LaMg₂TaN₄ [P3₁21], temperature: 300 by r2SCAN => lattice thermal conductivity in r2SCAN at 300 K in the best direction 3.26 W/(m K), mean lattice thermal conductivity with one isotope of each element at 300 K by the Boltzmann equation in r2SCAN 3.01 W/(m K), share of the heat-carrying phonons' scattering that is by four-phonon collisions at 300 K by the Boltzmann equation in r2SCAN 9.0 %, free path beyond which half of the heat is carried at 300 K by the Boltzmann equation in r2SCAN 45.0 nm, lattice thermal conductivity along a at 300 K by the Boltzmann equation in r2SCAN 2.87 W/(m K), lattice thermal conductivity along b at 300 K by the Boltzmann equation in r2SCAN 2.87 W/(m K)
Pb₃Ta₄O₁₃ [R3m], temperature: 300 by r2SCAN => lattice thermal conductivity in r2SCAN at 300 K in the best direction 2.06 W/(m K), mean lattice thermal conductivity with one isotope of each element at 300 K by the Boltzmann equation in r2SCAN 1.94 W/(m K), share of the heat-carrying phonons' scattering that is by four-phonon collisions at 300 K by the Boltzmann equation in r2SCAN 14.2 %, free path beyond which half of the heat is carried at 300 K by the Boltzmann equation in r2SCAN 3.3 nm, lattice thermal conductivity along a at 300 K by the Boltzmann equation in r2SCAN 2.06 W/(m K), lattice thermal conductivity along b at 300 K by the Boltzmann equation in r2SCAN 2.06 W/(m K)
PbBi₂Si₃O₉(TeO₃) [P2₁3], temperature: 300 by r2SCAN => lattice thermal conductivity in r2SCAN at 300 K in the best direction 1.80 W/(m K), mean lattice thermal conductivity with one isotope of each element at 300 K by the Boltzmann equation in r2SCAN 1.81 W/(m K), share of the heat-carrying phonons' scattering that is by four-phonon collisions at 300 K by the Boltzmann equation in r2SCAN 10.9 %, free path beyond which half of the heat is carried at 300 K by the Boltzmann equation in r2SCAN 67.9 nm, lattice thermal conductivity along a at 300 K by the Boltzmann equation in r2SCAN 1.80 W/(m K), lattice thermal conductivity along b at 300 K by the Boltzmann equation in r2SCAN 1.80 W/(m K)
Ba2Sn3O8 [C2/m] by r2SCAN => lattice thermal conductivity in r2SCAN at 300 K in the best direction 8.08 W/(m K)
Ba₄Pb₂Mg₁₁F₃₄ [P1̄], temperature: 300 by r2SCAN => lattice thermal conductivity in r2SCAN at 300 K in the best direction 1.69 W/(m K), mean lattice thermal conductivity with one isotope of each element at 300 K by the Boltzmann equation in r2SCAN 1.57 W/(m K), share of the heat-carrying phonons' scattering that is by four-phonon collisions at 300 K by the Boltzmann equation in r2SCAN 9.3 %, free path beyond which half of the heat is carried at 300 K by the Boltzmann equation in r2SCAN 21.2 nm, lattice thermal conductivity along a at 300 K by the Boltzmann equation in r2SCAN 1.52 W/(m K), lattice thermal conductivity along b at 300 K by the Boltzmann equation in r2SCAN 1.67 W/(m K)